Calculations on CaZn<sub>2</sub>CoTe<sub>4</sub> (P3m1, trigonal) with r2SCAN yield a volume of 27.5 Å^3/atom.
With r²SCAN+U+rVV10, we obtain for V<sub>2</sub>OCl<sub>4</sub> (P4<sub>2</sub>/mmc, tetragonal) a computed energy gap of 1.46 eV.
With r2SCAN, we obtain for Cu<sub>2</sub>RuO<sub>5</sub> (Cc, monoclinic) a total magnetic moment per atom of 0.00 μ_B/atom.
Calculations on Cu<sub>4</sub>GeO<sub>6</sub> (C222, orthorhombic) with r²SCAN+U (remark: not an altermagnet) yield a spin polarisation of the current along its most favourable direction of 0.00 %, a largest altermagnetic splitting between spin-up and spin-down bands of 0.00 eV and an average altermagnetic spin splitting of 0.000 eV.
With r2SCAN, we obtain for MnFeCo2 (Fm-3m) a maximum magnetic moment on an individual atom of 3.14 μ_B, a magnetization of 2.31 T, a magnitude of the spin polarisation of the Fermi-level density of states of 29 % and an E(lowest non-FM order) − E(FM) of 243 meV per magnetic atom.
With r2SCAN, we obtain for La2YCuO5 (P-3m1) a volume of 17.3 Å^3/atom.
Calculations on Ga3Ge2 (C2/m) with r2SCAN yield an E<sub>f</sub> of 0.05 eV per atom.
Calculations on CoGeS3 (I41/amd) with r2SCAN yield an E<sub>f</sub> of -0.20 eV per atom.
With r²SCAN+rVV10, we obtain for MgRu<sub>2</sub>Te<sub>5</sub> (Pmn2<sub>1</sub>, orthorhombic) an E<sub>f</sub> of -0.52 eV per atom.
Calculations on Na<sub>7</sub>VO<sub>6</sub> (Pna2<sub>1</sub>, orthorhombic) with r2SCAN yield a bulk modulus B of 47 GPa.
Calculations on Sr2Y2Se5 (P-1) with r2SCAN yield an E<sub>f</sub> of -2.27 eV per atom.
With r²SCAN+U, we obtain for VAsO4 (P21/c) (remark: the magnetic order is undecided) a maximum magnetic moment on an individual atom of 1.49 μ_B, a magnetization of 0.31 T and an E(lowest non-FM order) − E(FM) of 0.0 meV per magnetic atom.
With r²SCAN+rVV10, we obtain for Ta(CN<sub>2</sub>)N (P-6m2, hexagonal) an E<sub>f</sub> of -0.47 eV per atom.
With r2SCAN, we obtain for Ce<sub>2</sub>MnSe<sub>4</sub> (Pc, monoclinic) a computed energy gap of 0.81 eV.
With r²SCAN+rVV10, we obtain for AgZnBSe3 (Pna21) a volume of 20.1 Å^3/atom.
With r2SCAN, we obtain for the (100) surface of PtCrO4 (I41md) an E<sub>vac</sub> − E<sub>F</sub> of 6.56 eV.